DFT results

Cl-terminated Ge(111) with one Cl per top-layer Ge atom, etch step (*Ge)2GeCl2 + HCl(g) → (*Ge)GeCl3 + *GeH (HCl breaking the Ge-Ge back bond; once the site has reacted with 1 HCl), cell area 1.25 nm² by r2SCAN+rVV10 (remark: includes the strain of a crowded layer; other bonds change too; the saddle covers only a later part of the step) => germanium-chlorine distance in the transition-state geometry, for the bond that forms 2.46 Å, germanium-hydrogen distance in the transition-state geometry, for the bond that forms 1.89 Å, interatomic Cl-H distance in the activated complex (bond cleaved by the reaction) 1.53 Å, Ge-Ge distance at the transition state, a bond that the reaction breaks 4.94 Å, lower bound for the TS imaginary mode (magnitude) 409 1/cm